monoclinic sodium ditellurite (Na2Te2O5) in C2/c, No. 15, interstitial hydrogen atom | DD-RSH-CAM | trap level Et − Ev (+/0): 4.04 eV | trap depth Ec − Et (+/0): 1.35 eV | trap level Et − Ev (0/−): 4.22 eV | trap depth Ec − Et (0/−): 1.18 eV
orthorhombic SnSr2S4 in Ama2, No. 40, nitrogen atom occupying a sulfur lattice site, Wyckoff position 4b at (0.25, 0.07, 0.81) | DFT-HSE06 | trap level Et − Ev (0/−): 1.52 eV | trap depth Ec − Et (0/−): 2.09 eV